Calculated properties

Calculations on the reaction OH(surface) + HF(g) → F(surface) + H2O(g) on MgO(111) pre-hydroxylated to 13.1 bridging OH/nm², with 13.1 OH/nm² subsequently displaced by F (0.92 nm² cell) with HSE06//r2SCAN+rVV10 (remark: not checked against measurements) yield an avg. reaction energy, zero to current coverage of -0.70 eV and a coverage-averaged reaction energy, 9.8 nm⁻² → this coverage of -0.45 eV. Calculations on an O atom (bonded to C and Si, and to Mo of the surface; one of 2 alike) of intact adsorbed SiPh(OMe)3 on bare (110)-oriented molybdenum surface (coverage 0.65 per nm²) with r2SCAN ΔSCF on r2SCAN+rVV10 geometries (remark: not checked against measurements) yield a core-level O 1s binding-energy shift (relative to O bonded to C and Si in gaseous SiPh(OMe)3, after adding the adsorbate-free surface's work function) of 0.16 eV, an initial-state part of the O 1s shift (relative to O bonded to C and Si in gaseous SiPh(OMe)3, after adding the adsorbate-free surface's work function) of 2.66 eV and a final-state (screening) part of the O 1s shift (relative to O bonded to C and Si in gaseous SiPh(OMe)3, after adding the adsorbate-free surface's work function) of -2.50 eV.